Calculated properties

Calculations on the band of the Si-O stretch of OH bonded to Si (mixed with the motion of the slab's own bonds; the lower in wavenumber of 2 such; 2 modes per cell) at the reacting site after the step O-H* + SiH3(NiPr2) → O-SiH3* + HNiPr2 on amorphous SiO2 with 4.1 OH per nm² (1.5 nm² cell) with rev-vdW-DF2 (remark: such values missed their lab check in r2SCAN+rVV10; one small patch, and a learned potential made the glass; the product may have lower forms) yield an intensity-weighted mean harmonic frequency of 919 cm⁻¹.